Computed values

GGA-PBEsol run on InAlSb2 (P-4m2), +1% biaxial strain in the (001) plane finished: calculated band-gap energy = 0.5 eV